Calculated properties

The (010) surface of Y7Pt2Se2 in Imm2 (7.5 Å film) was studied in r2SCAN meta-GGA, where its average nearest-neighbor distance equals 2.782 Å, its separation of the film's two opposite outermost atomic planes equals 6.479 Å and its minimum nearest-neighbour distance equals 2.680 Å.

Within DFT (PBEsol), Pt2NiCu2Al7 in Cm, no. 8 is found to have a ΔEf of -0.5 eV per atom.

Within SevenNet-0 (machine-learned potential), Sc3RhPd2Ga3 in P-62m, no. 189 is found to have a B0 of 114 GPa.

Within r²SCAN+D3(BJ), vanadium(III) chloride in P-31m, no. 162 is found to have a magnetic moment of 0.5 μB/atom.

NbMo4 in Fmmm, no. 69 was studied in HISS, where its near-Fermi-level density of states (DOS, window half-width ≈ 0.2 eV) equals 0.389 states/eV per atom.

V substituting for Sc in rock-salt ScSe in Fm-3m (1 in 16) was studied in r2SCAN meta-GGA, where its near-Fermi-level density of states (DOS, window half-width ≈ 0.4 eV) equals 0.592 states/eV per atom, its spin polarization near the Fermi level equals 2.94 %, its total spin magnetic moment of the cell equals 2.876 μ_B and its largest on-site spin moment equals 2.619 μ_B.

Within r2SCAN meta-GGA, the neutral Sc self-interstitial in Sc6Sb2As3Te in C2/m, no. 12 (36-atom simulation cell) is found to have a maximum host-atom displacement Δr_max of 0.395 Å.

The (110) surface of Rb2PdF3Br in Amm2 (5.4 Å film) was studied in r2SCAN meta-GGA, where its average nearest-neighbor distance equals 2.227 Å, its separation of the film's two opposite outermost atomic planes equals 4.867 Å and its minimum nearest-neighbour distance equals 1.965 Å.

Y6P5Bi in C2/m, no. 12 was studied in DFT (PBEsol), where its average volume per atom equals 23 Å^3/atom.

Within DFT (PBEsol), the (11-20) surface of Ge5S2Se2Te in R3m (7.8 Å film) is found to have an E_surf of 0.3 J m-2.

The (001) surface of Au5Ag6Zn in Immm (12.0 Å film) was studied in PET-OMat-S (machine-learned potential), where its E_surf equals 0.8 J m-2.

Hf substituting for Zr (13-fold site) in Zr6Sn2O in P4/mnc (1 in 24) was studied in r2SCAN meta-GGA, where its ΔE_sub equals 0.3 eV.

Within MACE-MPA-0 (machine-learned potential), Pd-site In (next to 4 Ag and 8 Pd) in Pd4Ag in C2/m, no. 12 (1 in every 28 substituted) is found to have a ΔE_sub of -1.6 eV.

Within DFT (PBEsol), ordered Mg0.5Zn0.5SnP2O8 in C2/m, no. 12 is found to have a harmonic average of the effective mass of holes over crystal directions of 1.928 m₀ and an alloy formation enthalpy from the C2/m parent compounds MgSnP2O8 and ZnSnP2O8 of 0.621 meV atom⁻¹.

Neutral O at an interstitial site in Y4Si3 in I-43d, no. 220 (28-site supercell, μ_Si at the Si-rich limit) was studied in DFT (PBEsol), where its formation enthalpy equals -3.7 eV.

Within DFT (PBEsol), Ni-site Cu (site 1 of 3) in Fe3Co4Ni5 in P2/m, no. 10 (1 in every 10 substituted) is found to have a ΔE_sub of 0.4 eV.

A neutral Y interstitial in CaYSeS in R3m (28-atom cell, from the pure elements) was studied in r2SCAN meta-GGA, where its formation enthalpy equals 5.5 eV.

Within DFT (PBEsol), the SrCaHgP2(010) surface in Cmc21, no. 36 (8.3 Å thick) is found to have an E_surf of 0.8 J m-2.

tribarium silicate in P-43m, no. 215 was studied in DD-r²SCANH, where its optical transition energy (median) equals 12.78 eV.

Within HISS+SOC, the (010) surface of In2SnTeO8 in Cmmm (10.5 Å film) is found to have a theoretical minimum direct band gap of 3.680 eV.

Within DFT (PBEsol), the (100) surface of Mn2B in I4/mcm (10.0 Å film) (remark: doubtful) is found to have an average nearest-neighbor distance of 2.093 Å, a separation of the film's two opposite outermost atomic planes of 9.120 Å and a minimum nearest-neighbour distance of 2.035 Å.

Within r²SCAN+D3(BJ), HfVSe4 in P21/m, no. 11 is found to have a length of lattice vector a of 8.678 Å, a cell length b of 3.580 Å, a cell parameter along the c axis of 8.806 Å, a theoretical density of 6.620 g/cm3, an average nearest-neighbor distance of 2.543 Å and a β (conventional cell) of 90.26 degrees.

Within HISS+SOC, the lithium orthotantalate(010) surface in C2/m, no. 12 (6.1 Å thick) is found to have a valence band maximum below the vacuum level of 8.5 eV.

BaTa2Se3S3 in Cm was studied in DFT-LDA (remark: doubtful: it includes the strain energy of another functional's geometry), where its ΔEf equals -1.0 eV per atom.

ordered W0.2Mo0.8Se2 in Cm, no. 8 was studied in PET-OMat-S+D3(BJ) (machine-learned potential), where its shear modulus (VRH average) equals 34.84 GPa, its Hill-averaged Young's modulus equals 86.26 GPa and its Hill-averaged Poisson ratio equals 0.238.

Neutral As on the Sb site in ordered InP0.25As0.5Sb0.25 in I-4, no. 82 (32-atom simulation cell) was studied in r²SCAN+D4, where its theoretical energy gap between occupied and unoccupied states equals 0.108 eV.

the ScAgGe(11-20) surface in P-6m2, no. 187 (4.3 Å thick) was studied in HSE06 hybrid DFT (remark: doubtful: it includes the strain energy of another functional's geometry), where its E_surf equals 1.1 J m-2.

Within r2SCAN meta-GGA, the (110) surface of Y3Pd2Al in P4/mmm (9.8 Å film) is found to have an E_surf of 1.1 J m-2.

Within DFT (PBEsol), ordered Zn2Si2Bi3Sb0.5P0.5 in P1, no. 1 is found to have a mean bond length at the P site for 4-fold coordination of 2.349 Å.

O-site P in NiAs-type barium oxide (1 in every 24 substituted) was studied in HSE06 hybrid DFT (remark: doubtful: two programs disagree under PBEsol), where its largest on-site spin moment equals 0.640 μ_B.

S-site As (site 2 of 5) in ordered NbWS2.5Se1.5 in Pm, no. 6 (1 in every 10 substituted) was studied in GFN1-xTB (tight binding), where its near-Fermi-level density of states (DOS, window half-width ≈ 0.4 eV) equals 0.825 states/eV per atom.

Within PET-OMat-S (machine-learned potential), the (010) surface of Fe5As in Cmmm (17.8 Å film) is found to have an E_surf of 2.7 J m-2.